At the DFT-r2SCAN level, ScZrPdAu in Pmm2 shows an absolute local spin moment on Zr including SOC of 0.39 Bohr magnetons. According to DFT-r2SCAN, NiPt9Al2 in P4/mmm has an absolute local spin moment on Ni including SOC of 1.06 Bohr magnetons and a total spin mag. moment incl. SO coupling of 1.85 μB per formula unit. According to DFT-r2SCAN, ScHf2Fe4Ge4 in Immm has an absolute local spin moment on Fe including SOC of 2.37 Bohr magnetons. According to r2SCAN+U, CuNi2TeO6 in P1 has an absolute local spin moment on Cu including SOC of 0.68 Bohr magnetons, an absolute local spin moment on Ni including SOC of 1.67 Bohr magnetons and a total spin mag. moment incl. SO coupling of 1.00 μB per formula unit. At the DFT-r2SCAN level, Pu(TeO3)2 in P21/c shows an absolute local spin moment on Pu including SOC of 3.39 Bohr magnetons and a total spin mag. moment incl. SO coupling of 3.84 μB per formula unit. According to DFT-r2SCAN, HfVB4 in Immm has an absolute local spin moment on V including SOC of 0.73 Bohr magnetons and a total spin mag. moment incl. SO coupling of 0.74 μB per formula unit. According to DFT-r2SCAN, Mn2PtCu in I-4m2 has an absolute local spin moment on Mn including SOC of 3.87 Bohr magnetons. According to DFT-r2SCAN, TaMn4Rh in F-43m has an absolute local spin moment on Mn including SOC of 2.95 Bohr magnetons and an absolute local spin moment on Rh including SOC of 0.30 Bohr magnetons.